Computed values

Calculations on the reaction H(surface) + 1/2 Br2(g) → Br(surface) + 1/2 H2(g) on (100)-(2×1) Si0.5Ge0.5 with a single H on each dimer atom, after trading 4.9 H per nm² for Br (in-plane supercell area: 1.23 nm2) with RPBE//r2SCAN+rVV10 (remark: r2SCAN+rVV10 missed its lab check on metals; one random arrangement of the alloy) yield a mean reaction energy between zero coverage and this coverage of -1.10 eV. With RPBE//r2SCAN+rVV10, we obtain for the reaction 1/2 N2(g) → N(surface) on initially clean NiAl(110) after adsorption of 13.0 N atoms per nm² (in-plane supercell area: 0.92 nm2) (remark: r2SCAN+rVV10 missed its lab check; a rebuilt layer, which a real surface needn't reach) a mean reaction energy between zero coverage and this coverage of -0.04 eV and an avg. reaction energy, initial coverage 8.7 nm⁻², final coverage as stated of -0.43 eV. Calculations on the reaction OH(surface) + 1/2 F2(g) → F(surface) + 1/2 O2(g) + 1/2 H2(g) on α-quartz SiO2(0001) with 9.7 nm⁻² geminal silanols, after F substitution of 6.3 nm⁻² OH (in-plane supercell area: 1.44 nm2) with rev-vdW-DF2//r2SCAN+rVV10 (remark: not checked against measurements) yield a mean reaction energy between zero coverage and this coverage of -0.45 eV. With RPBE//r2SCAN+rVV10, we obtain for the reaction O(surface) + 2 HF(g) → 2 F(surface) + H2O(g) on anatase TiO2(101), initially without adsorbates, modified by swapping 0.9 O per square nanometre for 2 F apiece (in-plane supercell area: 1.16 nm2) (remark: not checked against measurements) a mean reaction energy between zero coverage and this coverage of -1.04 eV. Calculations on the reaction Cl(g) → Cl(surface) on Cl-adsorbed NiSi(010) (10.6 atoms/nm² on the bare surface, Pnma setting with b shortest) (in-plane supercell area: 1.13 nm2) with RPBE//r2SCAN+rVV10 (remark: not checked against measurements; a rebuilt layer, which a real surface needn't reach; the starting surface has a lower form) yield a mean reaction energy between zero coverage and this coverage of -2.70 eV. Calculations on the reaction O(surface) + Cl2(g) → 2 Cl(surface) + 1/2 O2(g) on initially bare wurtzite ZnO(10-10) with 1.5 O/nm² each replaced by 2 Cl (in-plane supercell area: 1.34 nm2) with r2SCAN+rVV10 (remark: not checked against measurements) yield a mean reaction energy between zero coverage and this coverage of -1.94 eV. With RPBE//r2SCAN+rVV10, we obtain for the reaction OH(surface) + HBr(g) → Br(surface) + H2O(g) on hydroxylated monoclinic ZrO2(-111), with 4.5 bridging OH per nm², after replacing 0.8 OH per nm² by Br (in-plane supercell area: 1.33 nm2) (remark: not checked against measurements) a mean reaction energy between zero coverage and this coverage of -0.62 eV. With r2SCAN+rVV10, we obtain for the reaction HBr(g) → Br(surface) + 1/2 H2(g) on initially clean RuAl(110) after adsorption of 16.0 Br atoms per nm² (in-plane supercell area: 1.00 nm2) (remark: this method missed its lab check; a rebuilt layer, which a real surface needn't reach; r2SCAN+rVV10's magnetism here may be an artefact) a mean reaction energy between zero coverage and this coverage of -0.98 eV. Calculations on the reaction NH2(surface) + HCl(g) → Cl(surface) + NH3(g) on a-Si3N4 with mixed NH2/NH termination (restructured, 3.4 NH2 groups/nm² exchanged for Cl) (in-plane supercell area: 1.16 nm2) with HSE06//r2SCAN+rVV10 (remark: not checked against measurements; a rebuilt layer, which a real surface needn't reach; its edge-sharing tetrahedra may be unusually reactive; one patch of a glass that a learned potential made) yield a mean reaction energy between zero coverage and this coverage of -0.36 eV and an avg. reaction energy, initial coverage 2.6 nm⁻², final coverage as stated of -0.18 eV. Calculations on the reaction 1/2 H2(g) → H(surface) on Rh(111) surface carrying 16.1 adsorbed hydrogen atoms per nm², with no termination before adsorption (in-plane supercell area: 0.75 nm2) with r2SCAN+rVV10 (remark: this method missed its lab check; r2SCAN+rVV10's magnetism here may be an artefact) yield a mean reaction energy between zero coverage and this coverage of -0.59 eV and an avg. reaction energy, initial coverage 12.1 nm⁻², final coverage as stated of -0.55 eV. With r2SCAN+rVV10, we obtain for the reaction Br(g) → Br(surface) on initially bare Al(110), after adsorbing 2.2 Br per nm² (0.90 nm² cell) (remark: this method missed its lab check) a mean reaction energy between zero coverage and this coverage of -3.36 eV. Calculations on the reaction 1/2 S2(g) → S(surface) on initially bare Mo(100), after adsorbing 1.3 S per nm² (0.79 nm² cell) with RPBE//r2SCAN+rVV10 (remark: r2SCAN+rVV10 missed its lab check; a rebuilt layer, which a real surface needn't reach; r2SCAN+rVV10's magnetism here may be an artefact) yield a mean reaction energy between zero coverage and this coverage of -3.67 eV. Calculations on the reaction H(g) → H(surface) on clean C(100)-(2×1) surface of diamond, with symmetric dimers, after uptake of 2.0 H atoms/nm² (in-plane supercell area: 1.01 nm2) with r2SCAN+rVV10 (remark: this method missed its lab check on metals; r2SCAN+rVV10's magnetism here may be an artefact) yield a mean reaction energy between zero coverage and this coverage of -4.42 eV. Calculations on the reaction OH(surface) + HF(g) → F(surface) + H2O(g) on OH-terminated a-InGaZnO4 (rearranged) after substitution of F for 6.9 OH per nm² (in-plane supercell area: 1.16 nm2) with RPBE//r2SCAN+rVV10 (remark: not checked against measurements; one patch of a glass that a learned potential made) yield a mean reaction energy between zero coverage and this coverage of -0.23 eV and an avg. reaction energy, initial coverage 5.2 nm⁻², final coverage as stated of -0.10 eV. Calculations on the reaction 1/2 H2(g) → H(surface) on initially bare Ir(111), after adsorbing 23.6 H per nm² (0.76 nm² cell) with RPBE//r2SCAN+rVV10 (remark: r2SCAN+rVV10 missed its lab check) yield a mean reaction energy between zero coverage and this coverage of -0.15 eV and an avg. reaction energy, initial coverage 15.7 nm⁻², final coverage as stated of -0.05 eV. Calculations on the reaction OH(surface) + 1/2 Cl2(g) → Cl(surface) + 1/2 O2(g) + 1/2 H2(g) on alpha-Al2O3 (0001) bearing 15.3 bridging OH per nm², with 10.2 OH per nm² replaced by Cl (in-plane supercell area: 1.37 nm2) with RPBE//r2SCAN+rVV10 (remark: not checked against measurements; a rebuilt layer, which a real surface needn't reach) yield a mean reaction energy between zero coverage and this coverage of 1.51 eV.